Formula & Symmetry & System & Method & Heat of formation [eV atom⁻¹] & measured \\
\hline
Ni$_{8}$OSe$_{15}$ & #8 & - & r²SCAN & -0.3 & - \\
Sc$_{6}$TiNb$_{5}$O$_{24}$ & #2 & - & r²SCAN & -3.3 & - \\
Co13Ge3 & Pm-3m & - & r²SCAN & 0.0 & - \\
Y$_{5}$NbWO$_{12}$ & #5 & - & r²SCAN & -3.5 & - \\
AlPoAt & #62 & - & r2SCAN+rVV10 & -0.4 & - \\
o-Ni$_{4}$B$_{3}$ & - & - & GGA-PBEsol & -0.3 & formation enthalpy = -179.1 kJ/mol (orthorhombic, 298 K) \\
NaAgGeF$_{6}$ & #163 & - & HSE & -2.4 & - \\
W3Te2Se4 & Cm & - & r2SCAN+rVV10 & -0.4 & - \\
Au$_{8}$Al$_{16}$H & #44 & ISPIN = 1 & r²SCAN & -0.4 & - \\
DyAg3Te3 & R-3 & - & r2SCAN+rVV10 & -0.6 & - \\
ZnHf$_{2}$N$_{3}$ & #160 & - & r²SCAN & -1.4 & - \\
Mg$_{3}$B$_{2}$N$_{4}$ & #21 & - & HSE & -0.9 & - \\
LaBi$_{4}$CrV$_{5}$W$_{3}$O$_{32}$ & #1 & - & r2SCAN+rVV10 & -2.3 & - \\
CsYTe$_{2}$ & #194 & - & r2SCAN+rVV10 & -1.7 & - \\
Nb$_{2}$CTeSe & #156 & ISPIN = 1 & r2SCAN+rVV10 & -0.8 & - \\
AgMg$_{2}$InO$_{4}$ & #164 & - & r²SCAN & -2.1 & - \\